Calculated properties

non-crystalline In–Ga–Zn oxide with [In]:[Ga]:[Zn] = 5:1:6, Zn atom (bonded to 5 O; 2.98 Å from the defect) at interstitial H (charge -1; as H on metal; nearest metals In at 1.9 Å, Zn at 1.9 Å, Zn at 3.0 Å, In at 3.1 Å and In at 3.3 Å) by LAK on r²SCAN geometries (remark: such values missed their lab check; a learned potential made the glass; usually not the lowest form at this charge; the sign means little, as η is near 1) → electric quadrupole interaction constant C_Q(⁶⁷Zn) -19.7 MHz
Ti substitution for Ni at the (011) TB in MnP-type NiSi, one solute atom per 0.66 nm² by RPBE (remark: not checked against measurements) → Rice-Wang change in work of separation per solute atom, solute at its most stable site on either fracture surface (negative if embrittling) -0.48 eV